At the r²SCAN+rVV10 level, ordered Hg₀.₅Zn₀.₅Se (Pmn2₁) (T = 300 K) shows a frequency below which phonons contribute 50% of κ_L in 100 nm grains of 60 1/cm and a frequency below which phonons contribute 90% of κ_L in 100 nm grains of 106 1/cm. According to r²SCAN+U, CrF₆In₂ (P1̄) (T = 300 K) has a frequency below which phonons contribute 50% of κ_L in 100 nm grains of 54 1/cm and a frequency below which phonons contribute 90% of κ_L in 100 nm grains of 255 1/cm. At the r²SCAN+rVV10 level, Ba₄GeP₄ (P4̄3n) (T = 600 K) shows a frequency below which phonons contribute 50% of κ_L in 100 nm grains of 30 1/cm and a frequency below which phonons contribute 90% of κ_L in 100 nm grains of 52 1/cm. At the r2SCAN level, tetragonal LaOCl (P4/nmm) (at 600 K) shows a frequency below which phonons contribute 50% of κ_L in 100 nm grains of 87 1/cm and a frequency below which phonons contribute 90% of κ_L in 100 nm grains of 363 1/cm. At the r²SCAN+rVV10 level, AlBa₂ScSe₅ (Cmc2₁) (T = 300 K) shows a frequency below which phonons contribute 50% of κ_L in 100 nm grains of 49 1/cm and a frequency below which phonons contribute 90% of κ_L in 100 nm grains of 139 1/cm. At the r2SCAN level, NASICON-type BaO₂₄P₆Ti₄ (T = 600 K) shows a frequency below which phonons contribute 50% of κ_L in 100 nm grains of 123 1/cm and a frequency below which phonons contribute 90% of κ_L in 100 nm grains of 410 1/cm. According to r²SCAN+U, spiroffite-type Co₂O₈Te₃ (T = 300 K) has a frequency below which phonons contribute 50% of κ_L in 100 nm grains of 50 1/cm and a frequency below which phonons contribute 90% of κ_L in 100 nm grains of 236 1/cm. At the r2SCAN level, Mn2FeGe5 (P-4n2) (at 600 K) shows a frequency below which phonons contribute 50% of κ_L in 100 nm grains of 52 1/cm and a frequency below which phonons contribute 90% of κ_L in 100 nm grains of 220 1/cm. According to r²SCAN+U, YCrTeO6 (P-31c) (at 600 K) has a frequency below which phonons contribute 50% of κ_L in 100 nm grains of 94 1/cm and a frequency below which phonons contribute 90% of κ_L in 100 nm grains of 267 1/cm. According to r2SCAN, BiMgO₃ (R3) (T = 600 K) has a frequency below which phonons contribute 50% of κ_L in 100 nm grains of 50 1/cm and a frequency below which phonons contribute 90% of κ_L in 100 nm grains of 223 1/cm. At the r²SCAN+U level, Ba₂MnO₃ (C2/c) (T = 300 K) shows a frequency below which phonons contribute 50% of κ_L in 100 nm grains of 49 1/cm and a frequency below which phonons contribute 90% of κ_L in 100 nm grains of 189 1/cm. According to r²SCAN+rVV10, LaRbSe₄ (P4/nbm) (T = 300 K) has a frequency below which phonons contribute 50% of κ_L in 100 nm grains of 44 1/cm and a frequency below which phonons contribute 90% of κ_L in 100 nm grains of 97 1/cm.